DFT results

We ran rev-vdW-DF2 with spin-orbit coupling on a bilayer of α-In2Se3 (fourfold side down) in AbBcA CaAbC stacking (anion positions in capital letters, lowest atomic plane first) (remark: not checked against measurements; rough, as the gap is nearly or fully closed; a layer's own planes slip at some shifts, so it may keep its form only by symmetry) and found that its valence band edge vs. the vacuum level above the top surface (at 0.04 of the way along Γ→K) is -6.454 eV, its wavefunction weight on layer 1 from the bottom at the valence band edge E$_v$ is 78 %, its wavefunction weight on layer 2 from the bottom at the valence band edge E$_v$ is 22 %, its CBM at 0.04 of Γ→K vs. vacuum (top surface) is -6.439 eV, its proportion of the conduction-band-edge state localised in layer 1 from the bottom is 5 % and its proportion of the conduction-band-edge state localised in layer 2 from the bottom is 95 %.